DFT results

We ran optPBE-vdW on rhombohedral RuIr4(10-11) surface (R-3m) (9.3 Å slab) and found that its N(E) within ~0.2 eV of E_F is 1.188 states/eV per atom.
When tetragonal Sc3RuPd2 (P4/mmm) is calculated with r²SCAN, the N(E) within ~0.2 eV of E_F is 0.515 states/eV per atom.
When tetragonal Ta4Ru5Zn(110) surface (P4/mmm) (6.7 Å slab) is calculated with HSE06 (remark: doubtful), the N(E) within ~0.2 eV of E_F is 0.541 states/eV per atom.
We ran HSE06 on tetragonal W5Ir4Ni(110) surface (P4/mmm) (7.7 Å slab) and found that its N(E) within ~0.2 eV of E_F is 0.572 states/eV per atom.
We ran r²SCAN on the (110) surface of V9Mo (C2/m) (8.0 Å film) and found that its N(E) within ~0.2 eV of E_F is 1.379 states/eV per atom.
We ran r2SCAN+SOC on orthorhombic IrRh3(110) surface (Pmmm) (10.9 Å slab) (remark: doubtful) and found that its N(E) within ~0.2 eV of E_F is 1.325 states/eV per atom.
When tetragonal NiAg2Al4 (I4mm) is calculated with v2-sregTM, the N(E) within ~0.2 eV of E_F is 0.400 states/eV per atom.
We ran optB86b-vdW on a (11-20) slab of MgZnIn (thickness ~9 Å, Tl replacing the outermost In atoms) and found that its N(E) within ~0.2 eV of E_F is 0.395 states/eV per atom.
We ran PBEsol+D3(BJ) on the (11-20) surface of Mg7In2 (P-31m) (5.5 Å film) (remark: doubtful: the cells may differ in a second way, such as a distortion that only some of them made, so their differences needn't come from the stated change) and found that its N(E) within ~0.2 eV of E_F is 0.392 states/eV per atom.
When tetragonal AuAl (P4/nmm) is calculated with LDA (VWN), the N(E) within ~0.2 eV of E_F is 0.280 states/eV per atom and the average Fermi velocity is 8.145 10⁵ m/s.
We ran GGA-PBEsol on cubic Pd2Ni6N(111) surface (Fm-3m) (4.2 Å slab) (remark: doubtful) and found that its N(E) within ~0.2 eV of E_F is 1.541 states/eV per atom.
When a (101) film of Ti2WSi2 (about 11 Å thick (on the ordered crystal's own axes), with Nb for the outermost Ti) is calculated with r²SCAN, the N(E) within ~0.2 eV of E_F is 0.445 states/eV per atom.
We ran HSE06 on the (100) surface of BaIrRhB2 (I-4m2) (7.8 Å film) and found that its N(E) within ~0.2 eV of E_F is 0.237 states/eV per atom.
When the (10-10) surface of La2Fe3 (P-3m1) (3.5 Å film) is calculated with GGA-PBEsol, the N(E) within ~0.2 eV of E_F is 0.658 states/eV per atom, the spin polarisation near the Fermi level is -24.60 % and the maximum local spin moment is 2.251 μ_B.
When the (10-10) surface of Ca2Pd6Sb3 (P-62m) (19.7 Å film) is calculated with optB88-vdW (remark: doubtful), the N(E) within ~0.2 eV of E_F is 0.388 states/eV per atom.
We ran TASK on monoclinic Mn4GaAl5(100) surface (C2/m) (11.8 Å slab) and found that its N(E) within ~0.2 eV of E_F is 0.496 states/eV per atom, its spin polarisation near the Fermi level is -47.85 % and its maximum local spin moment is 4.192 μ_B.